Computed values

Task: estimate the r2SCAN+D4 result for a Bᵢ⁰ center in trigonal Ba₃N [P-31m, #162] (24-atom cell, Ba-rich) (remark: doubtful: it includes the strain energy of another functional's geometry).
Answer: formation energy 0.41 eV

Task: estimate the PET-OMat-S (machine-learned potential) result for a V_Ge⁰ center in trigonal Sc₂Ge₂Te₅ [P-3m1, #164] (36-atom cell, from the pure elements) (remark: doubtful: it includes the strain energy of another functional's geometry).
Answer: formation energy -0.73 eV

Q: What does PET-OMat-S+D3(BJ) (machine-learned potential) give for a V_Te⁰ center (next to 3 Bi and 3 Sb) in triclinic BiSbTe₃ [P-1, #2] (30-atom cell, from the pure elements)?
A: The formation energy is 1.88 eV.

Q: What does DFT (PBE) give for an Au_Sc⁰ center in hexagonal ScAu₃ [P6₃/mmc, #194] (24-atom cell, Au-rich)?
A: The formation energy is 0.02 eV.

Q: What does DFT (PBEsol) give for a V_W⁰ center in a sheet of WSSe (36-atom cell, from the pure elements)?
A: The formation energy is 6.21 eV.

Q: What does PET-OMat-S (machine-learned potential) give for a W_Mo⁰ center in orthorhombic WMo [Cmme, #67] (36-atom cell, Mo-rich)?
A: The formation energy is -0.01 eV.

Task: estimate the PET-OMat-S (machine-learned potential) result for a V_Fe⁰ center in orthorhombic FeNiB₂ [Amm2, #38] (24-atom cell, from the pure elements).
Answer: formation energy 1.67 eV

Task: estimate the DFT (PBE) result for a Mo_W⁰ center in tetragonal WMoO₆ [P4mm, #99] (32-atom cell, from the pure elements).
Answer: formation energy 0.82 eV

Q: What does MACE-MPA-0 (machine-learned potential) give for a V_Ga⁰ center in wurtzite gallium nitride (36-atom cell, N-rich)?
A: The formation energy is 4.85 eV.

Q: What does MACE-MPA-0 (machine-learned potential) give for a Mnᵢ⁰ center in trigonal manganese telluride [P-3m1, #164] (36-atom cell, Mn-rich)?
A: The formation energy is 1.09 eV.

Task: estimate the MACE-MPA-0 (machine-learned potential) result for a V_O⁰ center (site 3 of 4) in orthorhombic KLiTa₂O₆ [Pmm2, #25] (30-atom cell, from the pure elements).
Answer: formation energy 5.47 eV

Q: What does MACE-MPA-0 (machine-learned potential) give for a V_Co⁰ center in monoclinic Co₂NiSi₆ [C2/m, #12] (36-atom cell, from the pure elements)?
A: The formation energy is 2.70 eV.